Calculated properties

Crystal  System  Functional  Remark  Initial-state O 1s binding energy relative to the average for oxygen in the defect-free film [eV]  O 1s binding energy shift without final-state effects, relative to the same atom in the absence of the defect [eV]
a-In₂O₃  O atom (bonded to 4 In; 3.12 Å from the defect) at an O vacancy holding two H (charge 0; as two H on metals; the missing O was bonded to 4 In; nearest metals In at 2.1 Å, In at 2.2 Å, In at 2.4 Å, In at 2.9 Å and In at 3.9 Å)  r²SCAN  not checked against measurements; a learned potential made the glass; with the core hole its sign may differ  -0.13  0.21
amorphous ternary oxide containing indium and gallium in a mole ratio of 1 to 2  O atom (bonded to 3 Ga; 2.89 Å from the defect) at an O vacancy holding one H (charge -1; as H on metal; the missing O was bonded to 3 Ga; nearest metals Ga at 1.6 Å, In at 2.2 Å, Ga at 2.3 Å, Ga at 2.9 Å and Ga at 3.4 Å)  r²SCAN  not checked against measurements; a learned potential made the glass; metals trap two of the electrons, and in HSE06 such forms are almost never as stable as charge +1; without the cell's charged background, about 0.2 eV higher per unit of positive charge; with the core hole its sign may differ  -0.01  -0.08
amorphous ternary oxide containing indium and gallium in a mole ratio of 2 to 1  O atom (bonded to 2 In and 1 Ga; 3.64 Å from the defect) at interstitial H (charge -1; as H on metal; nearest metals Ga at 1.7 Å, In at 2.2 Å, In at 2.8 Å, Ga at 2.9 Å and Ga at 3.1 Å)  r²SCAN  not checked against measurements; a learned potential made the glass; the structure isn't a minimum in HSE06; usually not the lowest form at this charge; without the cell's charged background, about 0.2 eV higher per unit of positive charge; with the core hole its sign may differ  -0.21  0.04
amorphous In-Ga oxide (In:Ga = 1:5)  O atom (bonded to 3 Ga; 2.70 Å from the defect) at an O vacancy with one H 3.2 Å away (charge -1; as H on metal; the missing O was bonded to 3 Ga; the metals nearest to the vacant site are Ga at 1.6 Å, In at 1.8 Å, Ga at 2.1 Å, Ga at 3.1 Å and Ga at 3.4 Å)  r²SCAN  not checked against measurements; a learned potential made the glass; metals trap two of the electrons, and in HSE06 such forms are almost never as stable as charge +1; without the cell's charged background, about 0.2 eV higher per unit of positive charge; with the core hole its sign may differ  0.07  -0.30
amorphous mixed oxide of indium, gallium and zinc in the atomic proportions 1:4:1  O atom (bonded to 3 Ga; 1.65 Å from the defect) at an O vacancy (charge +2; the missing O was bonded to 2 Ga and 1 Zn; nearest metals Ga at 1.6 Å, Ga at 2.4 Å, Zn at 2.7 Å, Ga at 3.0 Å and Ga at 3.5 Å)  r²SCAN  not checked against measurements; a learned potential made the glass; includes a lasting rearrangement of the glass; without the cell's charged background, about 0.2 eV higher per unit of positive charge; with the core hole its sign may differ  0.35  0.53
amorphous ternary oxide containing gallium and zinc in a mole ratio of 1 to 2  O atom (bonded to 4 Zn; 2.61 Å from the defect) at an O vacancy holding two H (charge +2; as one H on metal and a hydroxyl; the missing O was bonded to 4 Zn; nearest metals Zn at 1.8 Å, Zn at 1.9 Å, Zn at 2.1 Å, Zn at 2.4 Å and Zn at 3.4 Å)  r²SCAN  not checked against measurements; a learned potential made the glass; without the cell's charged background, about 0.2 eV higher per unit of positive charge; with the core hole its sign may differ  0.58  0.47
amorphous ternary oxide containing indium and zinc in a mole ratio of 1 to 1  O atom (bonded to 3 In and 1 Zn; 2.00 Å from the defect) at an O vacancy (charge +2; the missing O was bonded to 1 In and 3 Zn; nearest metals In at 1.9 Å, Zn at 2.2 Å, Zn at 2.6 Å, Zn at 3.0 Å and Zn at 3.3 Å)  r²SCAN  not checked against measurements; a learned potential made the glass; includes a lasting rearrangement of the glass; without the cell's charged background, about 0.2 eV higher per unit of positive charge; with the core hole its sign may differ  0.75  0.30
amorphous mixed oxide of indium, gallium and zinc in the atomic proportions 3:2:1  O atom (bonded to 2 In and 1 Ga; 3.57 Å from the defect) at an O vacancy holding one H (charge -1; as H on metal; the missing O was bonded to 2 In, 1 Ga and 1 Zn; nearest metals Ga at 1.6 Å, In at 2.1 Å, In at 2.2 Å, Zn at 2.9 Å and Zn at 3.0 Å)  r²SCAN  not checked against measurements; a learned potential made the glass; it may ionize in a larger cell; metals trap two of the electrons, and in HSE06 such forms are almost never as stable as charge +1; without the cell's charged background, about 0.2 eV higher per unit of positive charge; with the core hole its sign may differ  -0.49  0.14
a-InGaZnO₄  O atom (bonded to 2 In and 1 Ga; 3.41 Å from the defect) at an O vacancy with one H 4.0 Å away (charge -1; as H on metal; the missing O was bonded to 1 In, 1 Ga and 1 Zn; the metals nearest to the vacant site are Ga at 1.4 Å, In at 1.7 Å, Zn at 2.2 Å, Zn at 3.3 Å and In at 3.5 Å)  r²SCAN  not checked against measurements; a learned potential made the glass; metals trap two of the electrons, and in HSE06 such forms are almost never as stable as charge +1; without the cell's charged background, about 0.2 eV higher per unit of positive charge; with the core hole its sign may differ  -0.23  -0.10
amorphous ternary oxide containing indium and zinc in a mole ratio of 1 to 3  O atom (bonded to 1 In and 3 Zn; 3.04 Å from the defect) at interstitial H (charge -1; as H on metal; nearest metals Zn at 1.6 Å, In at 1.9 Å, Zn at 2.4 Å, Zn at 3.1 Å and Zn at 3.4 Å)  r²SCAN  not checked against measurements; a learned potential made the glass; usually not the lowest form at this charge; without the cell's charged background, about 0.2 eV higher per unit of positive charge; with the core hole its sign may differ  -0.03  0.02
amorphous ternary oxide containing indium and zinc in a mole ratio of 5 to 1  O atom (bonded to 2 In and 1 Zn; to 2 In and 2 Zn without the defect; 2.74 Å from the defect) at an O vacancy holding one H (charge +1; as H on metal; the missing O was bonded to 4 In; nearest metals In at 2.0 Å, In at 2.3 Å, In at 2.5 Å, In at 2.9 Å and Zn at 3.4 Å)  r²SCAN  not checked against measurements; a learned potential made the glass; without the cell's charged background, about 0.2 eV higher per unit of positive charge; with the core hole its sign may differ  -0.65  -0.35
amorphous ternary oxide containing gallium and zinc in a mole ratio of 1 to 1  O atom (bonded to 2 Ga and 2 Zn; 3.89 Å from the defect) at interstitial H (charge -1; as a hydroxyl; nearest metals Ga at 2.4 Å, Ga at 2.6 Å, Zn at 2.7 Å, Ga at 2.8 Å and Ga at 2.8 Å)  r²SCAN  not checked against measurements; a learned potential made the glass; metals trap two of the electrons; without the cell's charged background, about 0.2 eV higher per unit of positive charge; with the core hole its sign may differ  0.37  -0.15